Simulation summary

When NbMnRuAl (space group F-43m) is calculated with r²SCAN, the wavelength of the dip in R(λ) is 460 nm and the reflectivity at the bottom of the spectral dip is 45 %.
We ran r2SCAN+rVV10 on C₂₈H₂₂N₈O₆ (space group #2) and found that its shortest H–O distance is 1.04 Å, its shortest C–H distance is 1.08 Å, its shortest C–O distance is 1.22 Å, its shortest C–N distance is 1.30 Å and its smallest carbon–carbon separation d_min is 1.38 Å.
When Cr₂Tl₂TeSe₆ (space group #12) is calculated with r2SCAN+rVV10, the occupied Te 5s band centre relative to the VBM is -11.97 eV, the number of electrons in occupied 5p states per Te atom is 3.2, the number of electrons in occupied 4p states per Se atom is 4.5 and the occupied Se 4p band centre relative to the VBM is -3.25 eV.
When Ir₂Mg₄LaCa (space group #38) is calculated with r²SCAN, the theoretical energy band gap is 0.00 eV.